According to GGA-PBEsol, a neutral Ni-on-Au antisite defect (12-fold site) in Au4Ni3 (I4/mmm) (cell size N_atoms = 35) has a density of states within about 0.4 eV of the Fermi energy of 1.208 states/eV per atom, an electron spin polarization in an energy window around E_F of -36.15 %, a total spin magnetic moment of the cell of 6.113 Bohr magnetons and a maximum spin magnetic moment on a single atom of 0.540 Bohr magnetons.

At the HSE06 hybrid DFT level, Cu2InSb (Pmc21) shows a density of states within about 0.4 eV of the Fermi energy of 0.272 states/eV per atom.

According to HSE06 hybrid DFT, a neutral Ru vacancy in Ba3Ru2BiO9 (P-3m1) (30-atom cell) has a density of states within about 0.4 eV of the Fermi energy of 0.375 states/eV per atom.

According to r2SCAN meta-GGA, Cs6Sn2Bi3Sb3 (P1) has a density of states within about 0.4 eV of the Fermi energy of 0.142 states/eV per atom and an energy relative to the composition-weighted average of Cs3SnSb3 and Cs3SnBi3 in their Cm forms of 4.61 meV/atom.